Simulation summary

At the r2SCAN level, BaB2S3O13 (Pnma) shows an average on-site IFC (Ba) of 98 N/m, an average on-site IFC (B) of 482 N/m, an average on-site IFC (S) of 1276 N/m and an average on-site IFC (O) of 412 N/m.